Simulation summary

PBEsol on rescaled r2SCAN geometries predicts that the V_Si–S complex in dinickel silicide (Ni₂Si) (space group Pnma) (remark: not checked against measurements; the small cell strains the interstitial, raising its energy) has a log10 of the vacancies per host atom needed to trap half of the S (100 °C) of -64.0, a log10 of the vacancies per host atom needed to trap half of the S (400 °C) of -35.6 and a log10 of the vacancies per host atom needed to trap half of the S (800 °C) of -22.4. one-shot HSE06 on r2SCAN+rVV10 orbitals and geometries gives a free-standing (001) film of 6 cation layers cut from polar orthorhombic (Pca21) ZrO2 (polar axis c, 1×2 cell, with 2 × (OH⁻ added on the positive face and H⁺ added on the negative face), doped with 1 Y for Zr and 1 interstitial H per 53 Å² cell, dopants in the middle layers) (remark: not checked against measurements) a solution energy (taking up bixbyite Y2O3 and H2O and giving off monoclinic ZrO2) of -0.090 eV per Y. r²SCAN gives Sn on Ga's site with added F near the interface of amorphous HfO2 on amorphous InGaZnO4 (1.1 Å into the amorphous InGaZnO4 from interface 1) (remark: one site in one model; a lower state of another sort isn't counted; the passivant doesn't stay bonded at the defect; includes a wider rearrangement of the stack; not checked against measurements) a binding energy (positive if bound) relative to interstitial F 5.0 Å into the amorphous InGaZnO4 (Fermi level at the VBM of amorphous InGaZnO4) of 1.76 eV. r2SCAN+rVV10 predicts that the reaction B-O-H* + GaMe3 → B-O-GaMe2* + CH4 (next cycle's ligand exchange; following O-H* + BCl3 → O-BCl2* + HCl and then O-BCl2* + H2O → O-BCl(OH)* + HCl and then O-BCl(OH)* + H2O → O-B(OH)2* + HCl; the grafted B is bonded to one O of the surface) on α-cristobalite SiO2(101) with 4.9 single silanols per nm² (1.63 nm² cell) (remark: not checked against measurements) has an adsorption energy before reaction (negative if bound) of -0.87 eV, a reaction energy (from the separated reactants to the separated products) of -1.19 eV, a reaction energy (from the separated reactants to the separated products, at the best site found) of -1.81 eV, a reaction energy (from the separated reactants to the adsorbed products, before desorption) of -1.39 eV and a desorption energy of the gaseous product of 0.20 eV. rev-vdW-DF2 predicts that the reaction Ru(dmpd)2* + O* → Ru(CH3C(CH2)CC(CH2)CH3)(dmpd)* + OH* on Ru(10-11) (dmpd: 2,4-dimethylpentadienyl) (remark: this method missed its lab check) has an activation barrier from the separately adsorbed reactants of 0.91 eV. LAK on r2SCAN geometries predicts that a Ga atom (bonded to 5 O at 1.85 to 2.02 Å) in amorphous Ga-Zn oxide (Ga:Zn = 5:1) (defect-free, quenched sample 4) (remark: such values missed their lab check; a learned potential made the glass; the sign means little, as η is near 1) has a quadrupole coupling C_Q of ⁷¹Ga of 11.6 MHz. optB88-vdW on rev-vdW-DF2 geometries gives an ordered monolayer of the phosphonic acid C8H19O3P (R-PO(OH)2 → RPO3H* + H*, R = octyl, H* on a surface anion) on adsorbate-free MgO(100) (surface density 4.55 molecules per nm², 2 in each cell) (remark: not checked against measurements; protons moved, so the layer isn't quite the equation's product; the molecules pull a cation off the surface, and may etch it) a reaction energy per molecule (from the uncoated surface and the gas, negative if favourable) of -3.61 eV. r2SCAN with a full core hole predicts that an O atom (neighbours In at 2.07 Å (which has 5 O), In at 2.21 Å (6 O), In at 2.26 Å (6 O), In at 2.51 Å (5 O); 2.67 Å from the defect) at an O vacancy (charge 0; the missing O was bonded to 4 In; nearest metals In at 1.4 Å, In at 2.0 Å, In at 2.4 Å, In at 2.5 Å and Zn at 3.3 Å) in amorphous oxide of In and Zn in the atomic ratio 1:1 (smeared by 1 eV, energy axis anchored to the peak position measured for ZnO) (remark: such values missed their lab check; a learned potential made the glass) has an onset of the O K-edge absorption (where the cross-section reaches 0.25 Mb) of 530.84 eV, a centroid of the O K-edge absorption (over 528 to 548 eV) of 538.20 eV, a peak energy of the O K-edge absorption (1st of 4 peaks) of 532.9 eV, a peak energy of the O K-edge absorption (2nd of 4 peaks) of 536.4 eV, a peak energy of the O K-edge absorption (3rd of 4 peaks) of 538.0 eV and a peak energy of the O K-edge absorption (4th of 4 peaks) of 544.7 eV. binary-encounter-Bethe (BEB) theory on Hartree-Fock orbitals with an ωB97M-V threshold predicts that gaseous Ru(CO) (name: carbonylruthenium) (remark: not checked against measurements) has a total electron-impact ionization cross section at 8 eV of 0.0229 Å². r²SCAN predicts that an O atom (bonded to 1 Ga and 2 Zn; 2.66 Å from the defect) at an O vacancy holding two H (charge +2; as one H on metal and a hydroxyl; the missing O was bonded to 2 In and 2 Zn; nearest metals In at 1.9 Å, Zn at 2.1 Å, Zn at 2.2 Å, Ga at 3.1 Å and In at 3.2 Å) in In-Ga-Zn oxide (amorphous, 1:1:4 metal atomic ratio) (remark: not checked against measurements; a learned potential made the glass; without the cell's charged background, about 0.2 eV higher per unit of positive charge; with the core hole its sign may differ) has an initial-state O 1s binding-energy shift (relative to its element's mean in the defect-free film) of -0.10 eV and an initial-state O 1s binding-energy shift (relative to the same atom without the defect) of 0.13 eV. HSE predicts that an Al vacancy near the interface of pseudomorphic Al0.5Ga0.5N on GaN(0001) (3.5 Å into the Al0.5Ga0.5N from interface 2, the N face, (000-1), of GaN against Al0.5Ga0.5N, at a site bonded to 4 N, Fermi level at the VBM of GaN, against fcc Al) (remark: one site in one model; a broken-symmetry spin state; a hybrid's energy for a metal is a doubtful reference; not checked against measurements) has a formation energy (charge +1) of 9.13 eV. r²SCAN predicts that interstitial O near the interface of orthorhombic Hf0.5Zr0.5O2(100) on amorphous Al2O3 (4.1 Å into the amorphous Al2O3 from interface 1, bonded to 3 Al at charge 0, bonded to 3 Al at charge -2, Fermi level at the VBM of orthorhombic Hf0.5Zr0.5O2, against O2 molecules) (remark: one site in one model; the defect moves or rebonds away from this site; not checked against measurements) has a formation energy (charge 0) of 0.79 eV. HSE gives a Si dangling bond (backed by one Ge, one O and one Si) with B in place of the Si near the interface of SiO2 on Si0.5Ge0.5(001) strained to Si (z = 0.7 Å into Si₀.₅Ge₀.₅, with z = 0 at interface 2) (remark: one site in one model; not checked against measurements) a passivation reaction energy (negative if exothermic) exchanging atoms with α-rhombohedral B and Si (Fermi level at mid-gap of Si0.5Ge0.5) of -0.53 eV. LDA gives polar orthorhombic (Pca21) HfO2 with Y on 3.12% of the cation sites and H on 1.56% of the anion sites (stress-free, one quasi-random Hf31YO63H cell) (remark: not checked against measurements) a Hill bulk modulus of 235 GPa and a Hill shear modulus of 117 GPa. ωB97M-V/SMD//B3LYP-D4 predicts that the cleavage of the Si–Si bond in the Si cluster model Si(SiH₃)F₂-SiH₃ by aqueous F⁻ (4 extra explicit H2O, [etchant] = 1 M, associative pathway) (remark: this method missed its lab check; the change with temperature is unreliable) has a Gibbs energy barrier at 80 °C (largest rise from the reactants or any minimum reached first) of 62.1 kJ/mol and a log10 of the Eyring rate per bond in s⁻¹ (80 °C, 1 mol/L of etchant) of 3.7. HSE gives the Hᵢ–Sr_Hf center in monoclinic hafnia (space group P2₁/c) (lowest-energy configuration for each charge state) (remark: the pair may not be bound; it may have changed its form; not checked against measurements) a transition level above the valence band top at -2% biaxial strain in the (001) plane (-1/-3) of 4.407 eV. optB88-vdW//rev-vdW-DF2 gives the reaction Ti(CH3CH(CH3)O)4* → Ti(CH3CH(CH3)O)3(CH3C(CH3)O)* + H* on Si-terminated C54-TiSi2(111) precovered with 13.2 H per nm² (surface cell area 1.82 nm²) (remark: the same calculation in rev-vdW-DF2 missed its lab check on clean surfaces' barriers; the surface itself rearranges; the layer has a lower arrangement that the search missed; the layer rearranges into a higher form than its reference, and a lower one may exist; the search may have missed a lower arrangement of the layer; may include a further rebuilding of the surface) an activation barrier from the adsorbed reactant of 1.81 eV. a mean-field microkinetic model on optB88-vdW//rev-vdW-DF2 (worse than guessing on published processes) gives thermal ALD of Cu on Cu(111) from [CuCl]3, then NH3, then H2 (doses: 10 Pa for 2 s then 100 Pa for 10 s then 100 Pa for 10 s, with 5 s purges) (remark: this model missed its lab check; growth may be false or begin too cold, as the functionals may put it too far downhill; no growth of Cu) a net Cu growth per cycle (100 °C) of 0.0095 atoms/nm². GGA-PBEsol gives diffusion of the O interstitial or interstitialcy along the Σ7 (21-30) twin boundary in WC-type TaN (remark: not checked against measurements) a migration barrier (along [0001]) of 1.51 eV, a migration barrier (along [4-510]) of 4.27 eV, a migration barrier in the easiest direction minus the bulk's of -2.08 eV and a migration barrier in the easiest direction minus the bulk's, plus the segregation energy of -6.10 eV. rev-vdW-DF2 gives scission of surface-bound SiICH₂CHCH₂ into surface-bound CH₂CHCH₂ and SiI on the Co/Si termination of CoSi₂(110) a C-Si distance in the transition state (breaking bond) of 1.98 Å, a magnitude of the transition state's imaginary frequency (rigid slab) of 15 cm-1, a net Bader charge on the adsorbate in the transition state of -0.70 e and a zero-point correction to the forward barrier of -0.05 eV. r²SCAN gives an Ir_Al center in Ti₂AlC (space group P6₃/mmc) a Bader charge of Ir of -2.60 e, a magnetic moment of Ir of 0 μB, a relaxation volume of -4.8 Å³, a shortest Ir-Ti distance of 2.84 Å and a shortest Ir-Al distance of 2.95 Å. r²SCAN predicts that an H atom (neighbours Zn at 1.68 Å (which has 3 O), Zn at 1.82 Å (3 O), In at 2.25 Å (5 O); nearest O at 2.55 and 2.75 Å) at an O vacancy holding one H (charge +1; as H on metal; the missing O was bonded to 2 In and 2 Zn; nearest metals Zn at 1.9 Å, Zn at 1.9 Å, In at 2.1 Å, In at 2.5 Å and Zn at 3.7 Å) in In-Ga-Zn oxide (amorphous, 3:1:1 metal atomic ratio) (remark: such values missed their lab check, which had only other elements; a learned potential made the glass) has a quadrupole coupling C_Q of ²H of 0.050 MHz and a field-gradient asymmetry η of 0.67. r²SCAN gives interstitial I in RuSi (space group Pm-3m) (most stable site, I takes a site of Si and pushes that atom out, I next to 8 Ru and 7 Si, host Si displaced off the lattice sites) a shortest I-Ru distance of 2.64 Å, a shortest I-Si distance of 2.89 Å and a distance of I from the nearest ideal Si site (a vacated one) of 0.12 Å. r²SCAN predicts that interstitial H in amorphous In-Sn-Zn oxide (In:Sn:Zn = 4:1:1) (charge -1, as a hydroxyl whose O is bonded to Sn at 2.08 Å, In at 2.20 Å, with the next O 1.57 Å from H) (remark: a learned potential made the glass; this method's wavenumbers just missed their lab check) has a harmonic O-H stretch wavenumber of 2390 cm-1, a O-H bond length of 1.036 Å and a Bader charge of H of 0.62 e.